First-principles data

Within RPBE//rev-vdW-DF2, the reaction MoO2(acac)2* → MoO2(acac)* + acac* on Mo(110) precovered with 14.3 Zn per nm² (1.75 nm² cell, acac: acetylacetonate) (remark: DFT didn't follow the whole path) is found to have an energy of the transition state relative to the gas-phase reactant of 1.36 eV. Within rev-vdW-DF2, the reaction CH3CH(CH3)OH* → CH3CH(CH3)O* + H* on Ru(0001) precovered with 9.8 CO per nm² (1.02 nm² cell) (remark: this method missed its lab check on clean surfaces' barriers; the barrier may be too high, as the path starts above the reactants' lowest state; any barrier to entering the layer is left out) is found to have an energy of the transition state relative to the gas-phase reactant of -0.03 eV.